Relaxed structures from a DFT study of interstitial O at the threading screw (c-type) dislocation in GaN (P63mc)

They can include metastable forms and reference structures, such as a clean host or a free molecule. Learned potentials proposed many of the starting structures, and made any amorphous part.

The defect in the dipole's cell (Ga336N336O), relaxed in r2SCAN:
673
Lattice="17.5781 -19.2567 2.5678 20.6375 19.2567 -2.5087 0 0 10.3674" pbc="T T T"
N 16.968 10.532 -1.35
N 15.378 13.298 -1.419
N 23.314 10.562 -1.295
N 24.893 13.326 -1.287
N 20.139 10.553 -1.245
N 18.54 13.318 -1.205
N 21.716 13.327 -1.165
N 20.101 16.091 -0.964
N 23.283 16.095 -0.996
Ga 13.751 8.694 -0.928
Ga 26.534 8.709 -0.865
Ga 15.345 11.451 -0.819
Ga 15.346 5.946 -0.662
Ga 16.943 8.7 -0.69
Ga 23.333 8.727 -0.654
Ga 24.927 11.472 -0.723
Ga 24.935 5.981 -0.649
Ga 20.136 8.718 -0.596
Ga 18.533 11.463 -0.63
Ga 21.729 11.472 -0.597
Ga 16.924 14.218 -0.601
Ga 18.544 5.962 -0.507
Ga 21.738 5.978 -0.5
Ga 20.119 14.218 -0.473
Ga 23.316 14.223 -0.512
N 4.243 3.239 -0.254
Ga 16.956 3.211 -0.325
Ga 20.15 3.224 -0.27
Ga 23.339 3.241 -0.327
Ga 18.499 16.968 -0.268
Ga 21.692 16.968 -0.236
Ga 12.195 0.46 0.021
Ga 15.387 0.467 -0.005
Ga 18.574 0.47 0.009
Ga 21.753 0.483 0.021
Ga 24.918 0.514 0.001
N 32.814 3.319 0.025
N 7.49 3.226 0.056
N 9.258 0.386 0.235
Ga 2.625 2.288 0.227
Ga 17.01 -2.282 0.327
Ga 23.393 -2.26 0.383
Ga 5.822 2.284 0.35
Ga 34.431 2.295 0.381
Ga 13.825 -2.282 0.486
N 9.051 5.944 0.496
N 31.207 5.978 0.528
Ga 26.582 -2.215 0.59
N 10.619 8.696 0.685
Ga 24.985 -5.013 0.774
N 8.943 -3.146 0.781
N 10.736 3.209 0.804
N 29.651 8.743 0.769
N 7.428 -5.928 0.93
Ga 12.242 -5.021 0.917
Ga 10.63 -2.243 0.942
Ga 9.047 2.382 0.869
Ga 31.219 2.629 0.886
O 29.395 3.393 0.945
Ga 7.392 5.028 0.868
Ga 32.903 5.102 0.878
N 12.221 5.938 0.965
N 28.016 6.016 0.965
N 13.793 8.69 1.027
Ga 26.566 -7.792 1.069
N 31.362 -3.163 1.099
Ga 8.985 7.773 1.142
N 26.471 8.751 1.09
N 15.392 11.434 1.134
Ga 10.649 -7.771 1.157
Ga 28.15 -5.009 1.163
N 24.894 11.504 1.232
N 5.807 -3.165 1.317
N 15.372 5.916 1.295
N 24.895 5.964 1.307
N 16.965 8.683 1.264
N 23.31 8.726 1.3
N 18.552 11.465 1.324
Ga 29.739 -7.797 1.426
Ga 9.06 -4.984 1.371
N 13.8 3.133 1.436
N 26.468 3.19 1.376
Ga 10.582 5.019 1.385
Ga 29.651 5.184 1.434
N 18.552 5.932 1.448
N 20.137 8.708 1.357
N 21.723 11.483 1.356
N 16.974 14.227 1.353
N 23.304 14.256 1.443
Ga 7.478 -7.774 1.514
N 34.5 -3.156 1.482
Ga 29.73 -2.173 1.497
N 21.727 5.951 1.455
Ga 12.163 7.781 1.527
N 20.134 14.24 1.48
Ga 31.321 -5.036 1.645
N 16.972 3.163 1.632
N 23.324 3.189 1.631
Ga 28.093 7.842 1.581
Ga 13.757 10.53 1.629
N 7.156 -0.373 1.662
N 28.256 0.384 1.74
N 20.152 3.179 1.686
Ga 26.515 10.58 1.734
N 18.546 17 1.686
N 21.708 17.005 1.718
Ga 5.872 -5.031 1.79
N 1.007 -0.405 1.843
N 4.154 -0.39 1.802
N 32.817 -0.323 1.809
Ga 15.347 7.778 1.832
Ga 15.37 13.25 1.812
Ga 7.391 -2.254 1.89
N 36.038 -0.396 1.896
Ga 13.751 5.024 1.864
Ga 26.513 5.069 1.86
Ga 24.923 7.819 1.871
Ga 16.951 10.523 1.879
Ga 23.329 10.565 1.934
Ga 24.923 13.324 1.941
N 12.249 0.287 1.976
N 15.414 0.393 1.95
N 18.591 0.418 1.965
N 21.778 0.427 1.979
N 24.977 0.42 1.969
Ga 28.037 2.294 1.959
Ga 18.544 7.789 1.995
Ga 21.735 7.807 2.01
Ga 20.137 10.548 1.984
Ga 18.539 13.288 2.023
Ga 32.879 -2.265 2.092
N 29.528 -0.266 2.105
Ga 12.229 2.217 2.053
Ga 16.95 5.039 2.097
Ga 23.331 5.064 2.103
Ga 21.728 13.306 2.063
N 18.603 -16.021 2.247
Ga 4.24 -2.279 2.185
N 2.613 2.352 2.183
Ga 20.144 5.051 2.169
Ga 23.315 16.06 2.231
N 15.385 -16.019 2.305
N 17.018 -2.335 2.282
N 20.213 -2.324 2.264
N 23.418 -2.321 2.343
Ga 8.8 0.341 2.308
Ga 15.381 2.287 2.318
Ga 24.919 2.317 2.306
N 5.8 2.378 2.299
N 34.425 2.371 2.338
Ga 20.121 16.045 2.263
N 13.837 -2.36 2.438
Ga 18.564 2.299 2.401
Ga 21.747 2.309 2.406
N 17.004 -13.282 2.505
N 20.211 -13.283 2.508
N 18.617 -5.066 2.487
N 21.815 -5.061 2.532
N 18.611 -10.543 2.608
N 17.016 -7.804 2.635
N 20.215 -7.804 2.616
N 15.42 -5.076 2.59
N 26.654 -2.341 2.577
Ga 2.59 0.462 2.583
Ga 5.709 0.472 2.582
Ga 31.299 0.613 2.618
N 23.423 -13.293 2.687
N 13.81 -13.246 2.663
N 15.413 -10.533 2.692
N 21.816 -10.546 2.681
N 23.415 -7.802 2.749
N 25.012 -5.051 2.73
Ga 17.007 -0.452 2.703
Ga 20.186 -0.444 2.707
Ga 23.375 -0.431 2.737
Ga 34.451 0.464 2.652
Ga 37.637 0.457 2.653
Ga 17.004 -16.969 2.795
N 13.813 -7.809 2.806
Ga 13.845 -0.458 2.755
Ga 26.572 -0.434 2.752
N 8.961 2.267 2.825
N 31.195 2.534 2.779
N 7.42 5.056 2.822
N 32.856 5.129 2.83
N 25.015 -10.557 2.909
N 12.199 -10.528 2.932
N 12.231 -5.087 2.869
N 10.677 -2.421 2.902
N 26.601 -7.809 3.023
Ga 18.62 -3.197 2.981
Ga 21.808 -3.188 3.014
Ga 4.198 3.211 2.972
Ga 15.421 -14.215 3.129
Ga 18.607 -14.219 3.058
Ga 21.791 -14.222 3.144
N 10.608 -7.765 3.115
N 28.202 -5.075 3.119
Ga 15.445 -3.206 3.071
Ga 10.713 -0.534 3.107
N 9.03 7.76 3.1
Ga 17.02 -11.463 3.241
Ga 20.203 -11.464 3.239
Ga 17.031 -5.953 3.208
Ga 20.212 -5.948 3.182
Ga 25.009 -3.167 3.179
Ga 18.617 -8.707 3.259
Ga 21.799 -8.706 3.32
Ga 23.394 -5.942 3.304
N 9.008 -4.988 3.332
Ga 7.374 3.176 3.268
Ga 32.906 3.259 3.265
N 10.627 4.966 3.347
Ga 23.383 -11.471 3.398
Ga 13.842 -11.437 3.404
Ga 15.437 -8.705 3.35
N 29.786 -7.808 3.383
Ga 13.854 -5.967 3.392
Ga 12.301 -3.236 3.37
N 29.623 5.108 3.363
Ga 24.974 -8.717 3.529
N 7.43 -7.748 3.472
N 29.931 -2.482 3.454
N 12.205 7.745 3.485
N 28.062 7.817 3.542
Ga 12.239 -8.693 3.586
Ga 26.557 -5.96 3.587
N 31.418 -5.098 3.592
N 13.793 10.518 3.585
Ga 10.651 -11.442 3.716
Ga 10.654 -5.927 3.737
N 5.841 -4.978 3.748
Ga 28.191 -3.242 3.671
Ga 8.978 5.92 3.721
N 26.484 10.575 3.69
N 7.425 -2.171 3.849
N 13.798 4.982 3.822
N 26.468 5.058 3.818
Ga 31.303 5.979 3.762
N 15.38 7.758 3.787
N 24.896 7.81 3.826
N 16.97 10.527 3.832
N 15.384 13.286 3.763
Ga 9.062 -8.682 3.924
Ga 28.15 -8.721 3.854
N 27.95 2.275 3.874
Ga 29.606 3.276 3.938
N 18.556 7.776 3.949
Ga 10.573 8.691 3.912
N 20.14 10.55 3.938
N 23.311 10.566 3.889
N 24.891 13.333 3.897
Ga 29.75 -5.975 4.005
Ga 9.076 -3.161 3.985
N 32.995 -2.257 4.034
N 12.242 2.175 3.997
Ga 10.564 3.134 3.997
N 21.727 7.796 3.963
Ga 29.702 8.734 3.997
N 18.548 13.306 3.977
N 21.718 13.326 4.018
N 4.249 -2.232 4.141
Ga 29.732 -0.699 4.123
N 16.969 5.009 4.051
N 20.142 5.027 4.123
N 23.307 5.042 4.057
Ga 7.475 -5.924 4.157
Ga 12.154 5.926 4.193
Ga 28.099 6.005 4.236
N 20.111 16.085 4.22
N 23.285 16.096 4.188
Ga 31.405 -3.313 4.336
N 15.384 2.246 4.272
N 24.87 2.286 4.258
Ga 13.751 8.691 4.256
Ga 26.517 8.742 4.326
N 18.56 2.265 4.355
N 21.728 2.276 4.36
Ga 15.347 11.442 4.365
Ga 5.89 -3.173 4.542
N 2.639 0.502 4.535
N 5.844 0.534 4.514
Ga 15.345 5.945 4.522
Ga 24.917 5.995 4.536
Ga 16.942 8.698 4.494
Ga 23.326 8.732 4.531
Ga 24.921 11.483 4.463
N 31.324 0.43 4.593
N 34.502 0.497 4.603
N 37.67 0.496 4.606
Ga 26.485 3.268 4.619
Ga 20.135 8.717 4.588
Ga 18.535 11.456 4.555
Ga 21.728 11.473 4.587
Ga 16.934 14.197 4.584
Ga 34.521 -3.229 4.705
N 13.776 -0.507 4.711
N 16.979 -0.489 4.658
N 20.161 -0.481 4.662
N 23.316 -0.477 4.691
N 26.396 -0.487 4.707
Ga 13.743 3.197 4.659
Ga 18.542 5.961 4.677
Ga 21.732 5.98 4.685
Ga 20.122 14.214 4.711
Ga 23.315 14.226 4.673
N 16.997 -16.911 4.751
N 18.602 -3.223 4.936
Ga 7.502 -0.403 4.902
Ga 28.002 0.506 4.935
N 4.247 3.239 4.929
Ga 16.954 3.211 4.859
Ga 20.143 3.225 4.915
Ga 23.319 3.245 4.862
Ga 18.508 16.956 4.916
Ga 21.695 16.967 4.949
N 18.603 -14.172 5.012
N 15.394 -3.228 5.028
N 21.806 -3.222 4.971
Ga 32.905 -0.509 5.004
Ga 4.251 -0.449 5.036
N 15.405 -14.168 5.085
N 21.799 -14.169 5.097
N 20.213 -5.962 5.136
N 25.014 -3.221 5.141
Ga 1.05 -0.459 5.072
Ga 36.08 -0.471 5.121
N 10.461 -0.405 5.088
N 17.008 -11.435 5.195
N 20.209 -11.437 5.192
N 18.611 -8.699 5.212
N 17.008 -5.96 5.162
Ga 12.195 0.461 5.205
Ga 15.385 0.467 5.178
Ga 18.57 0.471 5.194
Ga 21.74 0.483 5.207
Ga 24.882 0.512 5.193
N 7.492 3.226 5.239
N 32.86 3.244 5.191
N 15.408 -8.692 5.304
N 21.814 -8.705 5.274
N 13.796 -5.955 5.348
N 23.418 -5.966 5.261
N 12.166 -3.202 5.333
N 23.408 -11.454 5.351
N 13.811 -11.419 5.358
N 9.259 0.387 5.418
Ga 2.632 2.288 5.411
Ga 15.415 -16.05 5.527
Ga 18.597 -16.048 5.474
N 12.2 -8.689 5.543
N 25.011 -8.728 5.485
N 26.608 -5.978 5.545
Ga 17.009 -2.281 5.511
Ga 20.197 -2.277 5.492
Ga 5.825 2.284 5.534
N 28.217 -3.212 5.627
Ga 23.383 -2.265 5.566
Ga 34.481 2.264 5.562
Ga 17.016 -13.295 5.734
Ga 20.194 -13.295 5.737
N 10.61 -11.441 5.673
N 10.589 -5.928 5.697
Ga 18.614 -5.03 5.717
Ga 13.825 -2.28 5.67
Ga 31.304 2.232 5.746
N 9.051 5.942 5.68
N 31.244 5.963 5.714
Ga 18.611 -10.539 5.838
N 28.197 -8.737 5.812
Ga 20.207 -7.784 5.846
Ga 15.428 -5.032 5.821
Ga 21.8 -5.028 5.761
Ga 26.555 -2.241 5.794
Ga 13.849 -13.272 5.901
Ga 23.375 -13.306 5.913
Ga 15.433 -10.531 5.925
Ga 21.794 -10.543 5.91
N 9.019 -8.689 5.88
Ga 17.024 -7.782 5.866
N 29.608 3.201 5.866
N 10.619 8.691 5.868
Ga 13.836 -7.781 6.037
Ga 23.39 -7.789 5.978
N 29.792 -5.968 5.962
Ga 24.978 -5.022 5.956
N 8.944 -3.142 5.965
N 10.737 3.208 5.988
N 29.664 8.728 5.953
Ga 24.977 -10.562 6.137
N 7.427 -5.919 6.114
Ga 12.243 -5.017 6.101
Ga 10.631 -2.241 6.126
Ga 9.048 2.382 6.053
Ga 7.392 5.027 6.052
Ga 32.894 5.027 6.062
N 12.222 5.937 6.149
Ga 12.244 -10.527 6.162
N 28.095 5.95 6.19
N 13.794 8.687 6.211
Ga 10.65 -7.761 6.343
Ga 26.562 -7.8 6.25
Ga 28.137 -5.037 6.343
N 31.399 -3.194 6.26
Ga 8.984 7.771 6.326
N 26.496 8.726 6.282
N 15.395 11.426 6.318
N 16.967 8.68 6.448
N 24.902 11.495 6.418
N 5.808 -3.161 6.501
N 15.374 5.914 6.479
N 24.912 5.954 6.49
N 20.141 8.706 6.542
N 23.318 8.721 6.485
N 18.553 11.464 6.509
N 21.725 11.482 6.541
N 16.972 14.225 6.539
Ga 29.74 -7.802 6.61
Ga 9.06 -4.979 6.556
Ga 29.703 -2.297 6.616
N 13.8 3.132 6.62
N 26.5 3.174 6.567
Ga 10.582 5.019 6.569
Ga 29.741 4.983 6.578
N 18.555 5.93 6.632
N 21.735 5.948 6.639
N 23.305 14.254 6.628
Ga 7.475 -7.762 6.699
N 34.527 -3.189 6.663
Ga 12.164 7.779 6.711
N 20.132 14.242 6.665
Ga 31.329 -5.051 6.832
N 7.158 -0.37 6.847
N 16.974 3.163 6.816
N 23.337 3.184 6.817
Ga 28.126 7.798 6.774
Ga 13.758 10.526 6.813
N 28.224 0.355 6.894
N 20.157 3.178 6.871
Ga 26.525 10.565 6.918
N 18.529 17.004 6.872
N 21.702 17.006 6.904
Ga 5.871 -5.027 6.974
N 1.015 -0.407 7.028
N 4.157 -0.389 6.986
N 32.911 -0.431 6.963
Ga 13.752 5.023 7.048
Ga 26.536 5.055 7.045
Ga 15.349 7.777 7.016
Ga 15.372 13.242 6.998
Ga 7.392 -2.251 7.075
N 36.061 -0.411 7.082
N 15.414 0.393 7.135
N 18.592 0.418 7.15
Ga 28.136 2.302 7.066
Ga 24.934 7.81 7.055
Ga 16.953 10.52 7.064
Ga 23.332 10.562 7.118
Ga 24.925 13.32 7.125
N 29.495 -0.36 7.18
N 12.249 0.286 7.161
N 21.78 0.426 7.165
N 24.987 0.413 7.156
Ga 12.23 2.216 7.237
Ga 18.547 7.788 7.18
Ga 21.74 7.805 7.194
Ga 20.139 10.548 7.169
Ga 18.537 13.29 7.208
Ga 21.727 13.306 7.248
Ga 32.906 -2.328 7.278
Ga 16.952 5.039 7.281
Ga 23.342 5.06 7.289
N 18.613 -16.02 7.429
Ga 4.242 -2.278 7.369
N 20.21 -2.324 7.448
N 2.619 2.352 7.367
Ga 20.149 5.05 7.354
Ga 20.11 16.05 7.448
Ga 23.311 16.061 7.415
N 15.41 -16.02 7.483
N 17.017 -2.336 7.466
N 23.412 -2.322 7.525
Ga 8.802 0.342 7.493
Ga 15.382 2.286 7.502
Ga 24.943 2.311 7.494
N 34.471 2.335 7.521
N 5.802 2.379 7.484
N 13.836 -2.361 7.622
Ga 18.567 2.299 7.586
Ga 21.756 2.309 7.592
N 17.007 -13.283 7.688
N 20.213 -13.283 7.692
N 18.615 -5.068 7.671
N 21.811 -5.062 7.715
Ga 31.331 0.409 7.653
N 31.353 2.293 7.687
N 18.611 -10.544 7.791
N 17.013 -7.807 7.819
N 20.214 -7.804 7.8
N 15.419 -5.078 7.774
N 26.64 -2.342 7.773
Ga 34.467 0.433 7.837
Ga 2.593 0.462 7.767
Ga 5.711 0.474 7.766
Ga 37.646 0.454 7.836
N 13.804 -13.276 7.855
N 23.423 -13.295 7.87
N 15.409 -10.543 7.878
N 21.815 -10.547 7.864
N 23.412 -7.804 7.933
N 25.006 -5.057 7.913
Ga 13.845 -0.459 7.939
Ga 17.008 -0.452 7.887
Ga 20.188 -0.444 7.892
Ga 23.38 -0.432 7.923
Ga 17.021 -16.972 7.977
N 13.813 -7.812 7.991
Ga 26.592 -0.425 7.974
N 8.963 2.268 8.01
N 7.421 5.057 8.006
N 32.864 5.058 8.012
N 25.013 -10.563 8.092
N 12.201 -10.534 8.118
N 12.231 -5.089 8.053
N 10.677 -2.422 8.086
Ga 18.61 -14.219 8.242
N 26.593 -7.825 8.206
Ga 18.618 -3.198 8.165
Ga 21.805 -3.189 8.199
Ga 4.2 3.212 8.156
Ga 15.427 -14.222 8.314
Ga 21.792 -14.223 8.327
N 10.61 -7.769 8.3
N 28.176 -5.124 8.299
Ga 15.444 -3.207 8.255
Ga 10.714 -0.535 8.292
N 9.031 7.761 8.284
Ga 17.02 -11.466 8.426
Ga 20.203 -11.465 8.422
Ga 18.616 -8.709 8.443
Ga 17.03 -5.956 8.392
Ga 20.21 -5.949 8.366
Ga 24.996 -3.172 8.366
Ga 32.888 3.165 8.399
Ga 15.434 -8.712 8.535
Ga 21.797 -8.708 8.504
Ga 23.388 -5.945 8.489
N 9.008 -4.99 8.517
N 29.89 -2.658 8.523
Ga 7.375 3.177 8.452
N 10.628 4.967 8.531
Ga 13.835 -11.459 8.587
Ga 23.382 -11.474 8.582
N 29.785 -7.819 8.566
Ga 13.853 -5.97 8.576
Ga 12.301 -3.238 8.554
N 29.699 4.861 8.558
Ga 24.967 -8.726 8.714
N 7.435 -7.755 8.657
N 12.206 7.747 8.669
N 28.091 7.75 8.727
Ga 12.24 -8.701 8.772
Ga 26.537 -5.984 8.777
N 31.422 -5.12 8.782
N 13.793 10.522 8.769
Ga 10.657 -11.471 8.904
Ga 10.654 -5.931 8.922
N 5.842 -4.98 8.932
Ga 28.146 -3.305 8.859
Ga 8.979 5.921 8.904
Ga 31.29 5.901 8.923
N 26.494 10.551 8.873
Ga 28.148 -8.726 9.038
N 7.424 -2.172 9.034
N 28.023 2.264 9.036
Ga 29.868 2.872 9.005
N 13.798 4.982 9.005
N 26.477 5.031 8.994
N 15.38 7.759 8.971
N 24.903 7.797 9.009
Ga 9.065 -8.695 9.107
N 18.557 7.777 9.133
N 21.729 7.795 9.147
Ga 10.573 8.693 9.096
Ga 29.746 -5.988 9.187
Ga 9.075 -3.163 9.169
N 32.96 -2.269 9.234
Ga 29.62 -0.917 9.151
N 12.243 2.175 9.181
Ga 10.565 3.135 9.181
N 16.971 5.01 9.235
N 23.316 5.04 9.241
Ga 29.707 8.707 9.179
Ga 7.475 -5.929 9.341
N 4.247 -2.232 9.325
N 20.146 5.027 9.307
N 24.897 2.287 9.441
Ga 12.155 5.927 9.376
Ga 28.153 5.897 9.375
Ga 31.375 -3.334 9.529
N 15.386 2.246 9.456
N 18.565 2.265 9.539
N 21.739 2.277 9.544
N 31.211 0.196 9.582
Ga 5.889 -3.174 9.726
N 2.631 0.502 9.72
N 5.84 0.534 9.699
N 16.982 -0.489 9.842
N 20.169 -0.479 9.846
N 34.45 0.504 9.799
N 37.65 0.497 9.792
Ga 13.745 3.197 9.843
Ga 26.548 3.24 9.777
N 17.011 -16.915 9.935
Ga 34.502 -3.225 9.892
N 13.777 -0.508 9.896
N 23.337 -0.473 9.875
N 26.47 -0.44 9.924
N 18.604 -3.223 10.12
Ga 7.499 -0.404 10.085
Ga 28.18 0.538 10.138
N 18.606 -14.172 10.196
N 15.394 -3.23 10.212
N 21.812 -3.218 10.156
Ga 32.855 -0.495 10.214
Ga 4.246 -0.448 10.22
N 30.485 1.299 10.178
N 15.412 -14.179 10.269
N 21.8 -14.168 10.281
N 17.007 -5.962 10.346
N 20.215 -5.96 10.321
N 25.028 -3.21 10.326
Ga 1.038 -0.457 10.255
Ga 36.052 -0.461 10.305
N 10.46 -0.406 10.273
N 17.008 -11.438 10.379
N 20.209 -11.436 10.376
N 18.611 -8.699 10.396
N 23.423 -5.962 10.446
N 23.409 -11.452 10.536
N 13.807 -11.44 10.54
N 15.406 -8.699 10.488
N 21.816 -8.703 10.458
N 13.795 -5.961 10.533
N 12.165 -3.205 10.518
Ga 15.426 -16.06 10.713
Ga 18.603 -16.049 10.658
N 12.197 -8.707 10.729
N 25.013 -8.724 10.67
N 26.615 -5.968 10.736
Ga 20.201 -2.276 10.676
N 28.248 -3.185 10.823
Ga 17.017 -13.298 10.917
Ga 20.196 -13.294 10.921
N 10.609 -11.493 10.862
N 10.588 -5.936 10.881
Ga 18.614 -5.031 10.901
Ga 21.802 -5.026 10.944
Ga 18.61 -10.54 11.022
N 28.197 -8.735 10.996
Ga 17.021 -7.785 11.049
Ga 20.207 -7.784 11.03
Ga 15.427 -5.035 11.004
Ga 13.839 -13.301 11.073
Ga 23.376 -13.304 11.097
Ga 15.427 -10.541 11.106
Ga 21.795 -10.542 11.094
N 9.021 -8.71 11.064
N 29.791 -5.963 11.144
Ga 13.832 -7.789 11.22
Ga 23.392 -7.785 11.162
Ga 12.237 -10.552 11.341
Ga 24.978 -10.559 11.321
